| crystal | space group | case | theory | DOS near E$_{F}$ (about ±0.4 eV) [states/eV per atom] |
|---|---|---|---|---|
| orthorhombic WTe$_{2}$ | - | - | mBEEF | 0.222 |
| VNi$_{6}$In | P4/mmm | neutral antisite indium on the nickel sublattice (next to 8 Ni and 4 V), 32-atom cell | hybrid DFT (HSE06) | 0.533 |